First-principles data

crystal & system & method & remark & result \\
\hline
the reaction H2* → 2 H* on Mo(110) precovered with 1.1 PhEt per nm² & 1.75 nm² cell, PhEt: ethylbenzene & optB88-vdW//rev-vdW-DF2 & the same calculation in rev-vdW-DF2 missed its lab check on clean surfaces' barriers & E$_a$,rev (from separately adsorbed products) 1.06 eV; E$_{TS}$ relative to the gas-phase reactant -0.27 eV \\
reaction CuCl* → Cu* + Cl* on Al-terminated θ-CuAl2(001) precovered with 15.7 Al per nm² & cell cross-section 1.46 nm^2 & optB88-vdW//rev-vdW-DF2 & the same calculation in rev-vdW-DF2 missed its lab check on clean surfaces' barriers; the surface itself rearranges; an adsorbed state may be short-lived & E$_a$,rev (from separately adsorbed products) 0.46 eV \\
reaction HCOOH* → HCO* + OH* on Ru(0001) precovered with 1.9 (EtCp) per nm² & cell cross-section 1.59 nm^2 & r2SCAN+rVV10//rev-vdW-DF2 & the same calculation in rev-vdW-DF2 missed its lab check on clean surfaces' barriers; an adsorbed state may be short-lived & E$_a$,rev (from separately adsorbed products) 0.71 eV \\
O$_2$* → 2 O* on O-precovered Ir(111) (9.7 O/nm²) & cell cross-section 1.03 nm^2 & optB88-vdW//rev-vdW-DF2 & the same calculation in rev-vdW-DF2 missed its lab check on clean surfaces' barriers; the barrier may be too high, as the path starts above the reactants' lowest state; the layer rearranges into a higher form than its reference, and a lower one may exist; the search may have missed a lower arrangement of the layer & E$_a$,rev (from separately adsorbed products) 1.46 eV; coverage-induced shift of the transition-state energy from its clean-surface value, both relative to the gas phase 1.39 eV \\
the reaction MoBr2* → MoBr* + Br* on Si-terminated tetragonal MoSi2(112) precovered with 12.1 O per nm² & 1.24 nm² cell & optB88-vdW//rev-vdW-DF2 & the same calculation in rev-vdW-DF2 missed its lab check on clean surfaces' barriers; the surface itself rearranges; the layer rearranges into a higher form than its reference, and a lower one may exist; the layer has a lower arrangement that the search missed; the saddle has no imaginary mode on a rigid slab; may include a further rebuilding of the surface; the products may have a lower form, or attract & E$_a$,rev (from separately adsorbed products) 0.54 eV \\
surface reaction CH$_4$(ads) → CH$_3$(ads) + H(ads) on NiAl(110) (Al/Ni termination, Al precoverage 12.8 nm⁻²) & cell cross-section 0.94 nm^2 & r2SCAN+rVV10//rev-vdW-DF2 & the same calculation in rev-vdW-DF2 missed its lab check on clean surfaces' barriers; the surface itself rearranges & E$_a$,rev (from separately adsorbed products) 1.40 eV \\
reaction Si2H6* → SiH3SiH2* + H* on Si-terminated CoSi2(111) precovered with 6.3 CH2CHCH2 per nm² & cell cross-section 1.12 nm^2 & RPBE//rev-vdW-DF2 & the surface itself rearranges; the layer rearranges into a higher form than its reference, and a lower one may exist; the search may have missed a lower arrangement of the layer; the barrier may be too low, as DFT didn't follow the whole path; a lower path may have been missed & E$_a$,rev (from separately adsorbed products) 1.06 eV \\
the reaction Co(CO)* → Co* + CO* on Co/Si-terminated CoSi(100) precovered with 13.7 Si per nm² & 1.17 nm² cell & rev-vdW-DF2 & this method missed its lab check on clean surfaces' barriers; an adsorbed state may be short-lived; the barrier may be too high, as the path starts above the reactants' lowest state; the saddle has no imaginary mode on a rigid slab & E$_a$,rev (from separately adsorbed products) 0.31 eV \\
elementary step H$_2$* → 2H* on Rh(111) in the presence of 3.0 CH$_2$CHCH$_2$* per nm² & cell cross-section 1.01 nm^2 & RPBE//rev-vdW-DF2 & - & E$_a$,rev (from separately adsorbed products) 0.78 eV; E$_{TS}$ relative to the gas-phase reactant 0.15 eV; coverage-induced shift of the transition-state energy from its clean-surface value, both relative to the gas phase 0.34 eV \\
the reaction Al(CH3)* → Al* + CH3* on Al/Sc-terminated Al3Sc(111) precovered with 9.5 C per nm² & 1.16 nm² cell & rev-vdW-DF2 & this method missed its lab check on clean surfaces' barriers; the surface itself rearranges; the layer rearranges into a lower form than its reference; an adsorbed state may be short-lived; the layer has a lower arrangement that the search missed; the barrier may be far too high, as the path may not begin at the reactant's lowest pose; may include a further rebuilding of the surface; the products may have a lower form, or attract; the top lies below the separated reactants or products & E$_a$,rev (from separately adsorbed products) -0.38 eV \\
dissociation of adsorbed H$_2$O into adsorbed OH and H on the O-covered, Al-terminated RuAl(100) surface (20.5 O nm⁻²) & cell cross-section 1.07 nm^2 & r2SCAN+rVV10//rev-vdW-DF2 & the same calculation in rev-vdW-DF2 missed its lab check on clean surfaces' barriers; the surface itself rearranges; an adsorbed state may be short-lived; the layer rearranges into a higher form than its reference, and a lower one may exist; the layer has a lower arrangement that the search missed; the barrier may be too high, as the path starts above the reactants' lowest state; may include a further rebuilding of the surface & E$_a$,rev (from separately adsorbed products) 4.56 eV \\